DFT results

Within r2SCAN+rVV10, MgSnSb2 (I-42d) is found to have a volumetric mass density of 4.68 g cm⁻³, a decomposition energy (negative if stable) of 22 meV/atom and a cohesive energy of 2.91 eV atom⁻¹.
the technetium iridium silicide Tc6IrSi (P-6, No. 174) was studied in r²SCAN, where its volumetric mass density equals 12.03 g cm⁻³, its cohesive energy equals 6.37 eV atom⁻¹ and its N(E_F) equals 0.639 per eV per atom.
A (1 1 0) slab of Na2InAlSn4 intermetallic (P21, No. 4) was studied in r²SCAN (remark: may be polar), where its surface energy σ equals 0.6 J/m^2.
ordered GeSe0.5S0.5 (Pmc21, No. 26) was studied in r²SCAN, where its E_form equals -0.2 eV atom⁻¹.
the scandium titanium carbide ScTi6C3 (R-3m, No. 166) was studied in r²SCAN, where its ω_max(Γ) without LO-TO splitting equals 635 cm-1, its lowest optical phonon frequency equals 58 cm-1 and its vibrational frequency of scandium moving in phase with its own copies equals 120 cm-1.
AgBiTeSe (R3m) was studied in GGA-PBEsol, where its volumetric mass density equals 8.40 g cm⁻³, its decomposition energy (negative if stable) equals 32 meV/atom and its N(E_F) equals 0.04 per eV per atom.
Within the Boltzmann equation for a metal (on r2SCAN's electron-phonon coupling, with PBEsol's spin-orbit correction), Ac2MgCd3Al4 intermetallic (P-4m2, No. 115) (spin-orbit: if heavy) is found to have an intrinsic (phonon-limited) resistivity ρ_e-ph at T = 300 K (r²SCAN plus SOC correction, if any) of 16.05 micro-ohm cm, a ρ_ph(300 K) along the best-conducting direction (r2SCAN, SOC-corrected where applicable) of 14.01 micro-ohm cm, a resistivity anisotropy ρ_max/ρ_min (r2SCAN, with any spin-orbit correction) of 1.62, an electron mean free path λ at 300 K (r2SCAN, with any SOC correction) of 15.6 nm, a Drude relaxation time at 300 K (r2SCAN, with any spin-orbit correction) of 18.0 fs and an electrical resistivity of a square nanowire 8 nm wide at 300 K (r2SCAN, with any SOC correction) of 41.2 micro-ohm cm.
the beryllium palladium telluride Be3PdTe4 (P42/mmc, No. 131) (temperature: 300) was studied in HSE, where its κ_L,c (300 K, BTE, HSE06) equals 9.48 W/(m·K).
the magnesium niobium cobalt boride MgNbCoB6 (Pmma, No. 51) (spin-orbit: if heavy) was studied in r²SCAN, where its logarithmic average phonon frequency ω_log in r2SCAN, including any spin-orbit correction equals 47.9 meV, its clean-limit London penetration depth (r2SCAN, with any spin-orbit correction) equals 74 nm, its ξ_0 (clean limit, r2SCAN + any SOC correction) equals 1009 nm and its λ × mean-squared phonon energy from r2SCAN (SOC correction included, if any) equals 1321 meV².
Within r²SCAN, the magnesium scandium oxide Mg3ScO4 (Pm-3m, No. 221) is found to have an E_form of -2.8 eV atom⁻¹.
Fe5Ge6Te6 (P-3m1, No. 164) was studied in r²SCAN (remark: the magnetic order is undecided), where its maximum on-site magnetic moment equals 2.86 μ_B, its saturation magnetic polarisation J_s equals 0.34 T, its absolute spin polarisation at the Fermi level equals 4 % and its energy of the lowest non-ferromagnetic order relative to the ferromagnetic state equals 0.0 meV per magnetic atom.
GeMn3N8ReZn3 (R3m, No. 160) was studied in r²SCAN, where its volumetric mass density equals 6.37 g cm⁻³, its decomposition energy (negative if stable) equals 70 meV/atom, its cohesive energy equals 4.28 eV atom⁻¹ and its N(E_F) equals 0.12 per eV per atom.
Within Boltzmann equation in r2SCAN+U+rVV10, NbO20P4V3 (P4, No. 75) is found to have an off-diagonal share of the phonon thermal conductivity at 300 K in an r2SCAN+U BTE calculation of 6.03 % and a mean relative phonon linewidth at 300 K (r2SCAN+U) of 1.2 %.
Within r²SCAN, Y3AuO (Cmcm) is found to have a magnetic moment of 0.0 μB per atom.
Within Meep, on r2SCAN with the gap of HSE06, the barium yttrium niobium oxide Ba2YNbO6 (Fm-3m, No. 225) (gap: HSE06, wavelength: 193, period: 100, width: 30, height: 150) is found to have a wire grid polarizer contrast ratio at 193 nm of 42.3 dB and a wire grid polarizer transmission (193 nm) of 26 %.
Within Boltzmann equation in PET-MAD, on a structure that the potential relaxed and DFT didn't, ScPdBi (F-43m) (temperature: 300, grain: 50) is found to have an orientationally averaged κ_ph at T = 300 K from the BTE with MLIP force constants of 9.25 W/(m·K), a phonon thermal conductivity in the direction of highest conductivity at 300 K from Boltzmann transport calculations with an ML potential of 9.25 W/(m·K), a LTC in the most thermally resistive direction at 300 K from the phonon Boltzmann equation with MLIP force constants of 9.25 W/(m·K), a ratio of largest to smallest principal lattice thermal conductivity at 300 K from the phonon Boltzmann equation with a machine-learnt potential of 1.00, a direction-averaged LTC in the isotopically pure limit at 300 K (MLP-based phonon BTE) of 9.33 W/(m·K) and a MLIP-BTE average phonon linewidth normalized by frequency at 300 K of 0.79 %.
The (110) surface of CdZnS2 (Pna21) was studied in r2SCAN+rVV10, where its surface energy σ equals 0.6 J/m^2.
Within r²SCAN, La3Lu5Pd4 (Pmm2) is found to have an E_form of -0.6 eV atom⁻¹.
Pr23Ru7Tl4 intermetallic (P63mc, No. 186) was studied in r²SCAN (remark: 4f moments left out), where its magnetic moment equals 0.0 μB per atom.
Within r²SCAN, the calcium gallium oxide Ca2Ga2O5 (Ima2, No. 46) is found to have a high-frequency dielectric constant of 3.62, a lowest Γ-point optical vibrational wavenumber of 114 cm-1 and a highest phonon frequency at Γ with the non-analytical term correction of 757 cm-1.
the barium europium fluoride BaEuF4 (I41/amd, No. 141) was studied in r2SCAN, at 300 K with vibrations, where its r2SCAN volume at 300 K including vibrational effects equals 18.33 Å³ per atom.
Within r2SCAN+rVV10, a (0 0 1) slab of thulium sulfide Tm3S4 (C2/m, No. 12) is found to have a work function φ of 3.6 eV.
Within HSE, the mercury cadmium zinc antimonide HgCd2ZnSb4 (P21, No. 4) is found to have a computed energy band gap of 0.3 eV.
Within r²SCAN, a (3 2 1) slab of cadmium phosphide CdP2 (I4122, No. 98) is found to have a surface energy σ of 0.7 J/m^2.